Simulation summary

According to DFT-r2SCAN, CdTa2O6 [P42/mnm] has a shear modulus of 79 GPa and a Young's modulus of 209 GPa. At the r2SCAN+rVV10 level, ZnInAsTe [Pmn2₁, no. 31] shows a volume of 28.1 Å³/atom. At the DFT-r2SCAN level, Cu₂MoO₄ [I4̄, no. 82] shows a density of 4.95 g/cm³, an energy above competing phases of 81 meV/atom and a cohesive energy of 4.87 eV/atom. According to r2SCAN+rVV10, Sr₅Pt₂Ag₂Sb₄Cl₂ [R3̄m, no. 166] has a mean surface energy of the equilibrium shape of 0.42 J/m², a share of the equilibrium shape on its main form of face of 66 %, a flatness of the equilibrium shape of 3.54, an elongation of the equilibrium shape of 1, a sphericity of the equilibrium shape of 0.70 and a formation energy of a 5 nm particle of -1.199 eV per atom. At the r2SCAN+rVV10 level, BaIr₅Al₅ [P4/nmm, no. 129] shows a formation energy of -0.90 eV/atom. At the DFT-r2SCAN level, the (001) Sn₆As₄OS surface [Cm, no. 8] (remark: on the As side of (001), O next to Sn, H to O) shows a barrier to splitting adsorbed H2O in r2SCAN of 0.16 eV, a transition-state energy for splitting H2O in r2SCAN of -0.1 eV and an energy of H2O's fragments side by side in r2SCAN of -0.18 eV. At the r2SCAN+rVV10 level, LiSn2O3(OH)3 [Cm] shows a bulk modulus of 85 GPa. According to DFT-r2SCAN, the (110) surface of Ni2GaAl [Fm-3m] (slab: large) has an adsorption energy of H by r2SCAN of -0.43 eV. According to r2SCAN+rVV10, Ag₁₆Cd₇Mn₂Sn₇Te₂₄S₆I₂ [Cm, no. 8] has a volume of 31.3 Å³/atom. According to DFT-r2SCAN, the (01-12) surface of SnGe2 [P-3m1] has a surface energy of 0.92 J/m2. At the r2SCANh level, Ag₈ReP₇N₁₆ [P4̄, no. 81] shows a formation energy of -0.10 eV/atom. At the DFT-r2SCAN level, IrAsS [Pca2₁, no. 29] shows a magnetic moment of 0.00 μB/atom. At the DFT-r2SCAN level, LiTcO₄ [Cmcm, no. 63] shows a shear modulus of 22 GPa and a Young's modulus of 52 GPa. At the r2SCAN+rVV10 level, Sr4SnO6 [R-3c] shows a formation energy of -2.81 eV/atom. At the the study of adsorption in HSE06 (starting from r2SCAN's structures) level, the (010) Ta₃Ru₈Al₇ surface [Cmmm, no. 65] shows an adsorption energy of H by HSE06 of -0.20 eV, an adsorption energy of CO by HSE06 of -0.58 eV and an adsorption energy of H less that of CO by HSE06 of 0.38 eV. According to DFT-r2SCAN, the (210) LiMgPtAl surface [F4̄3m, no. 216] has a work function of 3.68 eV. At the DFT-HSE06 level, AgIn₂AsSe₂ [I4̄m2, no. 119] shows a calculated band gap of 0.54 eV. At the DFT-r2SCAN level, CuIn₂PSe₂ [I4̄m2, no. 119] shows an electronic permittivity by r2SCAN of 11.96. According to DFT-r2SCAN, BaAg [Pnma, no. 62] has a density of 5.63 g/cm³, an energy above competing phases of -21 meV/atom, a cohesive energy of 2.72 eV/atom and a states at Fermi level of 0.67 per eV per atom. In the lab, it shows a density of 5.68 g/cm³ (FeB type, X-ray diffraction). At the r2SCAN+U+rVV10 level, MgMn₂Si₄O₁₂ [P1̄, no. 2] shows a magnetic moment of 0.00 μB/atom. At the r2SCAN+rVV10 level, Ti₅Os₈Sn₃ [Pm3̄m, no. 221] shows a density of 14.45 g/cm³, an energy above competing phases of 42 meV/atom and a cohesive energy of 6.94 eV/atom. At the DFT-r2SCAN level, the (100) MgTiPt₂ surface [I4/mmm, no. 139] shows a work function of 4.36 eV. At the DFT-r2SCAN level, Zn₂Ga₂O₅ [R3m, no. 160] shows a volume of 10.9 Å³/atom. According to the study of doping limits (r2SCAN+rVV10, against HSE06's band edges), ordered WTe₀.₅SeS₀.₅ [P3m1, no. 156] has a n-type doping limit below the conduction-band bottom of -0.72 eV.